Simulation summary

ωB97X-D3(BJ) run on the gas-phase abstraction TaH3Cp2 + CH3 → TaH2Cp2 + CH4 finished: R_Ta–H (reacting bond in reactant 1) = 1.77 Å, Mayer bond order (MBO) of the reactive Ta–H bond in the first reactant = 0.92, Hirshfeld charge of Ta in the first reactant = 0.25 e
ωB97X-D3(BJ) run on the transition state of the gas-phase protolysis TaH3Cp2 + N2H4 → TaH2(NH2NH)Cp2 + H2, singlet path finished: r(Ta–H) for the bond being broken = 2.33 Å, breaking-bond Ta-H MBO = 0.80, r(H–N) for the bond being broken = 1.05 Å, breaking-bond H-N MBO = 0.82, length of the forming Ta–N bond = 2.28 Å, Mayer bond index for the forming Ta-N bond = 0.52